Calculated properties

## AlBInP3 (P3m1)
LDA results
G_H: 46.18 GPa
VRH Young's modulus: 118.3 GPa
stiffness matrix element C11: 137.6 GPa
stiffness matrix element C12: 53.50 GPa
stiffness matrix element C13: 54.03 GPa